First-principles data

At the TASK on r²SCAN+rVV10 geometries level, a shorted capacitor of wurtzite AlN (0001) between WSi2(110) electrodes (8 cation planes thick, tetragonal WSi2 strained to fit the film, abrupt single-domain model) (remark: the same calculation in r2SCAN+rVV10 missed its lab check; an electrode reconstructed; includes any change in the interface's bonding) shows a change in the electron barrier on polarization switching (pointing away from the electrode minus toward it) of -0.34 eV.